LDA run on ordered Sn₀.₅Ge₀.₅S₂, two-dimensional (2D) nanosheet finished: CBM depth below vacuum = 5.90 eV
PBEsol run on WSe₂, two-dimensional (2D) nanosheet, constrained to the WS₂ lattice finished: CBM depth below vacuum = 3.59 eV
HSE06 run on PtAsF, two-dimensional (2D) nanosheet, ΔL/L_0 = +3% along the in-plane direction orthogonal to a shortest lattice vector, other dimensions clamped (remark: doubtful) finished: CBM depth below vacuum = 4.08 eV
PBE run on ZnAl₂O₄, two-dimensional (2D) nanosheet finished: CBM depth below vacuum = 3.08 eV
PBEsol run on GeBi₂Te₄, two-dimensional (2D) nanosheet, +3% equibiaxial in-plane strain finished: CBM depth below vacuum = 4.65 eV
PBEsol run on Sc₂Se₃, two-dimensional (2D) nanosheet finished: CBM depth below vacuum = 4.56 eV
PBE run on HfZrSn₂S₈, two-dimensional (2D) nanosheet, constrained to the HfZrSn₂Se₈ lattice finished: CBM depth below vacuum = 6.31 eV
PBE+D3(BJ) run on SnS₂, two-dimensional (2D) nanosheet finished: CBM depth below vacuum = 5.17 eV